Calculated properties

bare Si(111), with adatoms and rest atoms (2×2), surface Si atom (bonded to 3 Si, and to Cl of the adsorbate; 0.2 Å above the adsorbate-free surface's top heavy atom) beside reacted SiMe3Cl (split into C3H9Si (on Si) and Cl (on Si)), coverage 0.65 per nm² by r²SCAN+rVV10 (remark: the real surface's full reconstruction is left out; other products may be lower) => shortest Si–Si bond length 2.45 Å, maximum Si–Si bond length 2.46 Å, surface–adsorbate Si–Cl bond length 2.08 Å
clean C54-TiSi2(001), surface Si atom (bonded to 2 Si and 4 Ti, and to Ru of the adsorbate; level with the adsorbate-free surface's top heavy atom) beside intact adsorbed RuCp2, coverage 0.64 per nm² by r²SCAN+rVV10 (remark: the thin slab distorts; the surface is metastable, as it has a lower form; partly dissociated, with a bond stretched by over 18%; a bond of the surface opens) => shortest Si–Si bond length 2.51 Å, maximum Si–Si bond length 2.53 Å, minimum bond distance r_min(Si–Ti) 2.61 Å, maximum bond distance r_max(Si–Ti) 2.79 Å, surface–adsorbate Si–Ru bond length 2.29 Å